LDA run on triclinic C16H22Br6F2N2Pb (P-1) finished: electron effective mass = 2.12 m_e
r²SCAN run on orthorhombic HfO2 (Pmn21), applied [100]–[010] shear of +1.12% finished: energy relative to the unstrained cell = 0.399 meV/atom, shear stress = 1.023 GPa
r²SCAN run on tetragonal Sn2ZrO4 (P42/mbc) finished: bulk modulus = 62 GPa
r²SCAN run on monoclinic PbCu3O4 (Pc) finished: density of states within about 0.4 eV of the Fermi level = 0.473 states/eV per atom, spin polarisation near the Fermi level = -37.04 %, largest spin moment on one atom = 0.438 μB
r²SCAN run on tetragonal BaRu2SbP (I4mm) finished: elastic constant C33 = 74.84 GPa, elastic constant C44 = 33.73 GPa, Poisson's ratio (Hill average) = 0.284, longitudinal speed of sound in a polycrystal = 4.237 km/s, transverse speed of sound in a polycrystal = 2.327 km/s, elastic Debye temperature = 273.7 K
HSE06 run on monoclinic Y6O3N2 (C2/m), in the unit cell of Sc6O3N2 finished: density of states within about 0.4 eV of the Fermi level = 0.235 states/eV per atom
HSE06 run on LiNbO3-type ZnGeO3 (R3c), at 4.5 GPa finished: calculated smallest direct gap = 3.937 eV, hole mass (harmonic mean over directions) = 2.937 m_e
SevenNet-l3i5 (machine-learned potential) run on monoclinic Pd5Si (C2/m) finished: bulk modulus = 159 GPa
PBEsol+SOC run on orthorhombic Sc4BiSe3 (Pmmm), -1.2% [010] uniaxial strain finished: density of states within about 0.2 eV of the Fermi level = 0.579 states/eV per atom
PBEsol run on V2Nb3MoC4 (P3m1) finished: volume = 12 Å³/atom
r²SCAN run on orthorhombic SrHgGeSe4 (Ama2) finished: electron effective mass = 0.47 m_e
PBEsol run on rhombohedral Ir3Si4 (R-3m) finished: formation energy = -0.6 eV/atom
rVV10 run on Pd2TeSeO6 (Cm), -1% uniaxial strain along [010] finished: energy relative to the unstrained cell = 0.474 meV/atom, uniaxial stress, positive in tension = -1.011 GPa
r²SCAN+D4 run on triclinic C9H8BrNO2 (P-1) (remark: doubtful) finished: electron effective mass = 3.36 m_e
r²SCAN run on triclinic Ag4TeSe2 (P1), -1% [100] uniaxial strain finished: density of states within about 0.4 eV of the Fermi level = 0.113 states/eV per atom
SevenNet-l3i5 (machine-learned potential) run on rhombohedral RuCo2Ni2Si10 (R3m), +2.4% [0001] uniaxial strain, lateral dimensions fixed finished: energy relative to the unstrained cell = 5.187 meV/atom, uniaxial stress, positive in tension = 5.024 GPa
r²SCAN+rVV10 run on triclinic Sn3Ge3Cl16 (P1), +1.5% [100] uniaxial strain finished: calculated smallest direct gap = 1.859 eV
r²SCAN run on monoclinic LiNb3O8 (P21/c) finished: lowest optical phonon at the zone centre (negative if imaginary) = 60.70 cm⁻¹, mean electronic relative permittivity = 5.161, long-wavelength refractive index (mean over directions) = 2.272
HSE06 run on hexagonal SrAg3Al2 (P6/mmm), +3% [0001] uniaxial strain finished: calculated band gap = 0.0 eV
rVV10 run on trigonal Pt2ZnGe2 (P-3m1), under 2 GPa finished: density of states within about 0.2 eV of the Fermi level = 0.426 states/eV per atom
HSE06+D3 run on triclinic C10H6Te2 (P-1), (001) biaxial strain, ε = -1.2% finished: electron effective mass = 1.67 m_e
r²SCAN run on monoclinic BiMnO3 (C2/c), ferromagnetic order finished: density of states within about 0.4 eV of the Fermi level = 0.105 states/eV per atom, spin polarisation near the Fermi level = 100 %, largest spin moment on one atom = 4.120 μB [experimental value: BiMnO3 (monoclinic perovskite, C2): ordered moment 3.2 μB (for Mn, 20 K, neutron powder diffraction)]
PBEsol run on monoclinic Cu2CdSiSe2Te2 (C2) finished: onset of strong absorption (10 per μm) = 1.503 eV, reflectance at 589 nm = 34.95 %, refractive index at 589 nm = 3.537, extinction coefficient at 589 nm = 1.079, refractive index at 193 nm = 1.674, extinction coefficient at 193 nm = 2.143
HSE06 run on tetragonal NaLiBeGeSe4 (I-4), -0.5% [001] uniaxial strain finished: calculated band gap = 3.1 eV